Calculated properties

Formula	Space group	System	Method	Remark	Total energy with respect to the Cm configuration with 67% unlike-atom pairs [meV atom⁻¹]
MgCu2SiSSe3	Cm, #8	50% unlike-species pairs, Cm ordering	r²SCAN	-	20.13
MgAg2SiTeSe3	Cc	-	LAK	doubtful: it includes the strain energy of another functional's geometry	167.5
CdIn2SnAs3P	Cm	Cm order with 50% unlike pairs	r²SCAN	-	12.50
Ag2HgSiSeTe3	P1	-	TPSS	doubtful: it includes the strain energy of another functional's geometry	43.33
Ag2CdSnSTe3	Cc, #9	-	r²SCAN	-	0.890
CdZn2HgSe3Te	Cc, #9	-	HSE06	-	7.007
Cs3PSeS2	Cc	-	vdW-DF3-opt1	doubtful: it includes the strain energy of another functional's geometry	-0.593
MgAl2Nb6C3	Cc	-	MS-PBEl	doubtful: it includes the strain energy of another functional's geometry	0.084